* intermetallic NiPdAu2 (P4/mmm): r²SCAN+SOC nickel orbital moment m_orb for S ∥ a 0.078 μ_B, orbital moment of Ni for c-axis magnetisation 0.035 μ_B
* intermetallic NiCu6Zn5 (Immm): r²SCAN ħω_p (intraband, unscreened) 7.27 eV, smallest principal Drude plasma energy ħω_p 6.64 eV, lowest bulk plasmon energy 12.31 eV, LSPR quality factor −ε′/ε″ (λ = 633 nm) 1.7, percentage of solar radiation absorbed by an opaque slab 22 %, visible transmittance T_vis at a film thickness of 10 nm 38 %
* CaCdP2O7 (P-1): r²SCAN shifted to the HSE06 gap long-wavelength refractive index 1.68, high-frequency relative permittivity 2.83, refractive index at a wavelength of 589 nm 1.70, long-wavelength birefringence 0.018, birefringence (λ = 589 nm) 0.018, reciprocal dispersive power 71
* intermetallic Pt5ZnBi (P4/mmm): r²SCAN platinum 5d density of states at the Fermi energy per eV per platinum atom 0.51, zinc 3d density of states at the Fermi energy per eV per zinc atom 0.009, bismuth 6s density of states at the Fermi energy per eV per bismuth atom 0.025, bismuth 6p density of states at the Fermi energy per eV per bismuth atom 0.29
* potassium barium bromide K2BaBr6 (P-1): r²SCAN+rVV10 energy above the convex hull 41 meV/atom, cohesive energy (E_coh) 3.15 eV atom⁻¹, theoretical density 3.80 g/cm3
* rhodium gallium silicide Rh4GaSi3 (R3): r²SCAN reflectance dip wavelength 650 nm, reflectance at the dip 40 %
* copper zirconium selenide Cu4ZrSe4 (I-42m): r²SCAN bulk elastic modulus 67 GPa
* Sc6Mn2Sn (Immm): r²SCAN nearest-neighbour Mn–Mn distance 2.27 angstrom, NN Sc–Mn separation 2.67 angstrom, NN Sc–Sn separation 3.01 angstrom